optB88-vdW//rev-vdW-DF2 predicts that the H-transfer step from adsorbed NH₂NH to the Ru(101̄5) surface, NH₂NH* → NHNH* + H* (remark: not checked against measurements) has a reaction energy for separately adsorbed reactants and products of -0.48 eV.